the aqueous cleavage of the W-N bond of WO2(OH)-NHWO2OH (a cluster model of the oxidised surface of a nitride of W) by H2O2 (keeping its O-O bond), 3 further explicit waters, etchant at 1 mol/L, a path on which the metal first binds the new group; LC-ωPBE-D3(BJ)/SMD//B3LYP-D4 (remark: this method missed its lab check; the metal has fewer neighbors than in many solids, so may react far more easily than its film; the metal may hold too few waters; ωB97M-V's barriers on metals are below measured ones; forms with a further bridge, which can be much lower, were left out); largest free energy barrier at 25 °C measured from the reactants or any preceding on- or off-pathway minimum: 35.0 kJ/mol; log10 k (Eyring, per bond, k in s⁻¹, 25 °C, 1 M etchant): 6.7
α-cristobalite SiO2(101) with 4.9 single silanols per nm², band of the bend of CH bonded to two C and Ru (mixed with the C-C stretch of CH bonded to two C and Ru; the 3rd highest in wavenumber of 6 such; 2 modes per cell) at the reacting site before the step O-Ru(C5H5)(CO)2* + H2O → O-Ru(OH)(CO)2* + CpH (earlier: RuCpEt(CO)2 binds at O-H and loses Et as C2H6), 1.6 nm² cell; r²SCAN+rVV10 (remark: not checked against measurements); IR band intensity per simulation cell (electric field along the surface normal): 4.3 km/mol
a-InGaZnO (In:Ga:Zn = 10:1:1), O atom (neighbours Ga at 1.94 Å (which has 5 O), In at 2.06 Å (5 O), In at 2.11 Å (6 O)), defect-free melt-quenched model 4, after rearrangement to a lower-energy configuration, 1 eV broadening, energies calibrated against the measured peak of ZnO; r²SCAN with a full core hole (remark: such values missed their lab check; a learned potential made the glass); X-ray absorption onset E_onset at the O K edge (0.25 Mb criterion): 531.21 eV; E_centroid (O K-edge XAS, 528–548 eV): 538.43 eV; O K-edge XANES peak energy (peak 1 of 2): 534.3 eV; E_peak (O K-edge XAS, 2nd of 2 peaks): 541.2 eV
Si(SiH₃)₃-Cl + HF₂⁻ (Si-Cl cleavage in water, cluster model of halogen-etched Si), microsolvated by 6 extra waters, 1 mol/L etchant, associative route; r²SCAN-D4/SMD//B3LYP-D4 (remark: this method missed its lab check; rough, as its top isn't a saddle); free energy of activation ΔG_act (25 °C, max. rise from reactants or any prior minimum): 38.2 kJ/mol; log10 k (Eyring, per bond, k in s⁻¹, 25 °C, 1 M etchant): 6.1